Calculated properties

| Crystal | Symmetry | expt. | Method | Remark | Energy of formation [eV/atom] |
|---|---|---|---|---|---|
| InNi6Sc8Sn | P2/m | - | MACE-MPA-0 (machine-learned potential) | - | -0.46 |
| Pt8W | I4/mmm | - | rSCAN | doubtful: it includes the strain energy of another functional's geometry | -0.20 |
| Al3Cu4GaIr4Zr4 | P-43m | - | GGA-PBEsol | - | -0.61 |
| Co2Ga2Sr | P4/nmm | - | OFR2 | doubtful: it includes the strain energy of another functional's geometry | -0.16 |
| C3N5Nb5V3 | P3m1 | - | GGA-PBEsol | - | -0.89 |
| Rb2PdF6 | Fm-3m | - | PET-MAD-S 1.6 (machine-learned potential) | - | -2.36 |
| CoCuNi2 | I4/mmm | - | r²SCAN | - | 0.06 |
| CdHg4STe6Zn2 | Cm | - | GGA-PBEsol | - | -0.27 |
| Y3ScPt4Ag4 | Cm | - | GGA-PBEsol | - | -0.79 |
| Ga2Se3 | I4_1md | Ga2Se3 (phase not stated): formation enthalpy -406 kJ/mol (298 K, emf cell) | PBEsol+D3(BJ) | doubtful: it includes the strain energy of another functional's geometry | -0.46 |
| Al4O12TiZr2 | R-3 | - | HSE | - | -3.22 |
| Li12Ta3BiO16 | R3m | - | GGA-PBEsol | - | -2.31 |
| Rh2SiTi | I4/mmm | - | HSE | doubtful: it includes the strain energy of another functional's geometry | -1.15 |
| Hf2N4NbV | Cm | - | HSE | doubtful: it includes the strain energy of another functional's geometry | -1.46 |
| Au2CaSr3Zn6 | Pm | - | PET-OMat-S (machine-learned potential) | - | -0.43 |
| F6HgTl | P-1 | - | PET-MAD-S 1.6 (machine-learned potential) | doubtful: it includes the strain energy of another functional's geometry | -1.58 |
| Al2Au2Y | I4/mmm | - | MACE-MPA-0 (machine-learned potential) | - | -0.71 |
| cubic Laves phase Ir2Zr | - | - | DFT-LDA | doubtful: it includes the strain energy of another functional's geometry | -0.66 |
| β-P2Zn | - | P2Zn (phase not stated): formation enthalpy -24.3 kcal/mol (298 K) | HSE | doubtful: it includes the strain energy of another functional's geometry | -0.31 |
| AlMo2Ti | F-43m | - | vdW-DF-cx | doubtful: it includes the strain energy of another functional's geometry | -0.18 |
| Al4Ge2La2Ni | I4/mmm | - | r²SCAN | - | -0.67 |
| CuGe2La2Ni | P-6m2 | - | r²SCAN | - | -0.75 |
| In4S3Se3 | Pm | - | r2SCAN+D3(BJ)-ATM+SOC | doubtful: it includes the strain energy of another functional's geometry | -0.70 |
| ordered InTe0.25S0.75 | Pm | - | HSE | - | -0.54 |